Calculated properties

Task: estimate the transition-state theory on HSE06-D3(BJ)//r2SCAN+rVV10 result for the reaction O-[C3H9Si]* + Hf(NMe2)4 → O-Hf(NMe2)3* + [C3H9Si]NMe2 (Hf(NMe2)4 = tetrakis(dimethylamido)hafnium) at a full inhibitor layer of (dimethylamino)trimethylsilane (bound by SiMe3(NMe2) + H* → SiC3H9* + C2H7N; 3.1 per nm²) on m-HfO2(-111) with surface hydroxyls present as bridging OH (2.3 nm⁻²) and terminal OH (2.3 nm⁻²) (1.31 nm² supercell, gas pressure 10 Pa) (remark: not checked against measurements; from a constrained structure, not a true saddle; the final products' energy is unknown; with estimated vibrations).
Answer: lg(r_net / s⁻¹) per site, competing pathways excluded, T = 150 °C -43.6, lg(r_net / s⁻¹) per site, competing pathways excluded, T = 250 °C -36.9 and lg(r_net / s⁻¹) per site, competing pathways excluded, T = 350 °C -32.4

Task: estimate the r2SCAN+rVV10 result for MoCl5 adsorbed on a full inhibitor layer of ethanethiol (bound by EtSH → C2H5S* + ½ H2; 5.0 per nm²) on clean TiN (100) facet (supercell area of 1.78 nm²) (remark: its electronic state is in doubt; the adsorbed precursor is ionized, so this holds only at about one per cell).
Answer: shortest chlorine–hydrogen distance, from the molecule to an inhibitor 2.72 Å, vertical distance of the precursor's Mo above the undisturbed layer's highest heavy atom 2.6 Å and net Bader charge of the adsorbed molecule -0.57 e

Task: estimate the transition-state theory on optB88-vdW//r2SCAN+rVV10 result for the reaction [C7H5O2]* + MoCl5 → Cl* + [C7H5O2]MoCl4 at a full inhibitor layer of benzoic acid (bound by PhCOOH + OH* → C7H5O2* + H2O; 3.4 per nm²) on amorphous SiO2 with 4.1 OH/nm² (1.45 nm² supercell, gas pressure 10 Pa) (remark: not checked against measurements; one patch of a glass that a learned potential made; the slab has a lower form; with estimated vibrations).
Answer: Arrhenius activation energy at 400 °C, relative to the adsorbed state 2.09 eV, lg(k/s⁻¹) for the reaction starting from the adsorbed state, 400 °C -3.4, log10(k_rev/s⁻¹) at 400 °C -5.4, kB T² d ln k_des/dT for the gaseous product at 400 °C 1.17 eV, decadic logarithm of the rate constant for release of the gaseous product from the surface in s⁻¹ at 400 °C 9.8 and log10 of the reaction probability per surface collision at 400 °C -14.5

Task: estimate the transition-state theory on optB88-vdW//r2SCAN+rVV10 result for tetrakis(dimethylamido)hafnium adsorbed on a full inhibitor layer of aniline (bound by aniline → C6H6N* + ½ H2; 3.7 per nm²) on bare Cu(110) surface (1.08 nm² supercell, gas pressure 10 Pa) (remark: not checked against measurements; with estimated vibrations).
Answer: log10 of the equilibrium fractional coverage by the intact molecule at 250 °C, ignoring reactions -6.3

Task: estimate the transition-state theory on rev-vdW-DF2//r2SCAN+rVV10 result for WOCl4 adsorbed on a full inhibitor layer of aniline (bound by aniline → C6H6N* + ½ H2; 2.7 per nm²) on bare W(110) surface (1.48 nm² supercell, gas pressure 10 Pa) (remark: not checked against measurements; each molecule is taken to wait as the bound ion; the adsorbed precursor is ionized, so this holds only at about one per cell; with estimated vibrations).
Answer: log10 of the equilibrium fractional coverage by the intact molecule at 400 °C, ignoring reactions -1.5

Task: estimate the transition-state theory on optB88-vdW//r2SCAN+rVV10 result for the reaction Ru(tmm)(CO)3 → Ru(tmm)(CO)2* + CO* (Ru(tmm)(CO)3 = tricarbonyl(trimethylenemethane)ruthenium) at a full inhibitor layer of diethyl disulfide (bound by Et2S2 → 2 C2H5S*; 2.5 per nm²) on bare Ru(0001) surface (1.57 nm² supercell, gas pressure 10 Pa) (remark: not checked against measurements; from a constrained structure, not a true saddle; the inhibitors move aside, over an unknown barrier; the top may be a constrained point on the way into the layer; with estimated vibrations).
Answer: Arrhenius activation energy at 250 °C, relative to the adsorbed state 0.94 eV, lg(k/s⁻¹) for the reaction starting from the adsorbed state, 250 °C 3.4, log10(k_rev/s⁻¹) at 250 °C -1.5 and log10 of the one-way (forward) rate per site in s⁻¹ at 250 °C, with no reverse reaction -6.1